DFT results

At the r2SCAN level, a Li$_{6}$Mn$_{2}$ON$_{2}$S(100) slab (#7) (remark: may be polar) shows a surface energy of 0.96 J/m2.